{"compound": "monoclinic hafnia", "space_group": "P2_1/c", "system": "N-S pair (NO–SO), charge 0, spin 1/2, on the O site with 4 Hf at a mean 2.20 Å and the O site with 3 Hf at a mean 2.08 Å, about C1 symmetry, nucleus: Hf with 6 O at 2.04 to 2.27 Å and 1 S at 2.43 Å, 4.15 Å from the atom with the most spin", "method": "r2SCAN on HSE06 geometries", "remark": "this charge is never the stable one; the isotropic part lacks core polarization", "isotropic ¹⁷⁷Hf hyperfine coupling a [MHz]": 13.6, "axial ¹⁷⁷Hf hyperfine coupling b (A∥ = a + 2b) [MHz]": 1.62}